| Crystal | Space group | Functional | ε′(633 nm) | Imaginary part of the dielectric function at 633 nm |
|---|---|---|---|---|
| BaPdCuAl5 | Imm2 | r2SCAN | 0.92 | 26 |
| Hf3Rh4Ge2Si2 | Immm | r2SCAN | 7.2 | 22 |
| HfPd9Sb2 | P4/mmm, #123 | r2SCAN | 4.9 | 31 |
| Hf4RhRu3 | Pmmm, #47 | r2SCAN | 3.3 | 18 |
| GaMnRh | P63/mmc, #194 | r2SCAN | -4.4 | 16 |
| La2Rh3RuSb4 | P-4m2, #115 | r2SCAN | -0.05 | 17 |
| MoPt6Rh | C2/m, #12 | r2SCAN | -25 | 39 |
| CS2Se3Y6 | C2/m, #12 | r2SCAN | -1.5 | 4.0 |
| CaGaIrZn | Amm2, #38 | r2SCAN | -12 | 19 |
| Ca2InSi2 | Cmmm, #65 | r2SCAN | -2.1 | 19 |
| Hf3Rh2Si3 | Cmcm, #63 | r2SCAN | 4.8 | 19 |
| Sr2Cu4AuGe3 | P-4m2 | r2SCAN | -7.9 | 11 |
| CuNbRh2 | P4/mmm, #123 | r2SCAN | 18 | 43 |
| AlAu2Sn2 | Cmc21, #36 | r2SCAN | -7.2 | 23 |
| Ga6MgPt | C2/m, #12 | r2SCAN | -14 | 30 |
| AlPt3Rh | Cmcm, #63 | r2SCAN | -8.4 | 31 |
| LaSiAs3 | Pbca | r2SCAN | 7.3 | 3.8 |
| Hf2Pd2Zr | P4/mbm, #127 | r2SCAN | -7.4 | 21 |
| C2TaZr | R-3m, #166 | r2SCAN | 1.2 | 5.2 |
| Sr4AuN2 | Cmcm | r2SCAN+rVV10 | 5.1 | 9.8 |
| Mg5IrAu | P4/mmm | r2SCAN | -12 | 14 |
| CuNi2 | I4/mmm, #139 | r2SCAN | -14 | 19 |
| Al9Ca2Rh3 | Cmcm, #63 | r2SCAN | 7.6 | 11 |
| HfTaW14 | Cmmm, #65 | r2SCAN | -1.7 | 25 |